Calculated properties

At the optB88-vdW level, w-boron nitride(10-10) (6.6 Å thick) shows an electron affinity of 1.66 eV. In experiments on BN (cubic, F-43m), the electron affinity is -0.3 eV.
According to r2SCAN, InGaSbAs(11-20) (R3m) (8.8 Å thick) has an electron affinity of 3.90 eV.
At the LDA level, the (010) surface of mohite (dicopper tin trisulfide) (17.1 Å thick) shows an electron affinity of 4.96 eV.
According to HSE06@PBE, a Te(S) center (site 4 of 4) in a sheet of Mo3S4Se2 (1/12 substitution) (remark: doubtful) has an electron affinity of 3.40 eV.
According to HSE06@PBE, the (010) surface of SnSiO4 (Cmmm) (12.9 Å film) has an electron affinity of 5.34 eV.
At the rVV10 level, a two-dimensional (2D) nanosheet of MoSSe (Pnma) (2 monolayers) shows an electron affinity of 4.27 eV.
At the HSE06@PBE level, a two-dimensional (2D) nanosheet of 1T-SnSSe (1 layer thick) (remark: doubtful) shows an electron affinity of 4.85 eV.
At the PBE0@PBE level, scheelite-type KO4I(001) (13.0 Å thick) shows an electron affinity of 4.24 eV.
According to r2SCAN, the (101) surface of Bi2O2Se (I4/mmm) (11.1 Å film) has an electron affinity of 3.00 eV.
According to BLYP, a (100) film of HfO2 (about 7 Å thick) has an electron affinity of 1.95 eV.
At the BLYP level, the (010) surface of SnSi2 (Imm2) (18.4 Å film, hydrogen-capped) shows an electron affinity of 3.71 eV.
According to MS2, a sheet of beta-GaSe (P63/mmc) (2 layers) has an electron affinity of 3.77 eV. As measured, GaSe (phase not stated) has an electron affinity of 3.35 eV.
According to LDA, a two-dimensional (2D) nanosheet of Sn2S3Se (Cm) (2 monolayers) (remark: doubtful) has an electron affinity of 5.46 eV.
At the TPSS level, a two-dimensional (2D) nanosheet of Mg2SnBr6 (C2/m) (1 layer thick) shows an electron affinity of 3.39 eV.
At the PBEsol level, Y2Sc3N5(010) (Immm) (7.0 Å thick) shows an electron affinity of 3.25 eV.
At the PBEsol level, CuPt-ordered GaAlAs2(11-20) (18.0 Å thick) shows an electron affinity of 4.31 eV.
According to PBE, the (001) surface of AlPO4 (aluminum phosphate) (P2_1) (9.0 Å thick) has an electron affinity of 4.08 eV.
At the PBE+U level, a two-dimensional (2D) nanosheet of CoNiBr4 (C2/m) (2 monolayers) shows an electron affinity of 4.54 eV.
According to r2SCAN, the (100) surface of NaBiS2 (Fdd2) (9.9 Å film) has an electron affinity of 3.81 eV.
According to PBE, CsRbO2(100) (Imm2) (10.5 Å thick) has an electron affinity of 1.08 eV.
At the revPBE level, a sheet of Hf4TeS7 shows an electron affinity of 4.88 eV.
According to WC, In2GaAl2P5(010) (Cm) (6.0 Å thick) has an electron affinity of 4.88 eV.
At the PBE+rVV10L level, rock-salt barium telluride(110) (12.3 Å thick) shows an electron affinity of 2.69 eV. In experiments on BaTe (cubic, Fm-3m), the electron affinity is 1.43 eV (298 K).
According to HSE06@PBE, monoclinic zinc tungstate(001) (7.5 Å thick) has an electron affinity of 4.27 eV.
At the HSE06+D3(BJ) level, a (111) thin film of Ag2O (silver oxide) (~11 Å thick, outermost O replaced by Se) shows an electron affinity of 4.10 eV.
At the HSE06 level, a two-dimensional (2D) nanosheet of TiS2 (titanium disulfide) (P6_3/mmc) (1 layer thick) shows an electron affinity of 5.69 eV.
According to PBEsol, the (010) surface of TaNbO5 (Cm) (7.7 Å film) has an electron affinity of 4.06 eV.
At the PBE level, InSb3Se2Te4(010) (Cm) (4.2 Å thick) shows an electron affinity of 3.68 eV.
According to PBE, cubic tin telluride(001) (12.8 Å thick) has an electron affinity of 3.61 eV. In experiments on SnTe (cubic, Fm-3m), the electron affinity is 4.5 eV (298 K).
At the AM05 level, BaAg2SnSe4(010) (I222) (11.1 Å thick) shows an electron affinity of 3.93 eV.
According to LDA, a (11-20) thin film of CsRbI2 (parent-cubic {110} orientation, with a thickness of about 11 Å) has an electron affinity of 2.20 eV.
According to PBE+D3, the (11-20) surface of ZnSiPAs (R3m) (7.8 Å film) has an electron affinity of 4.85 eV.